{"compound": "olivine-type CaYGaO4", "space_group": "Pnma", "method": "r2SCAN", "atomic volume [Å3/atom]": 14.1}
{"compound": "Rh3Ge2Si", "space_group": "P1", "method": "r2SCAN", "atomic volume [Å3/atom]": 14.3}